## Ir4 La2 Sb3 Sc1 [P$\bar{4}$m2]
DFT (r2SCAN) results
La 5d PDOS at E$_{F}$ (states/eV/La atom): 0.72
La 4f PDOS at E$_{F}$ (states/eV/La atom): 0.11
Sc 3d PDOS at E$_{F}$ (states/eV/Sc atom): 0.75
Ir 5d PDOS at E$_{F}$ (states/eV/Ir atom): 0.33
Sb 5s PDOS at E$_{F}$ (states/eV/Sb atom): 0.027
Sb 5p PDOS at E$_{F}$ (states/eV/Sb atom): 0.26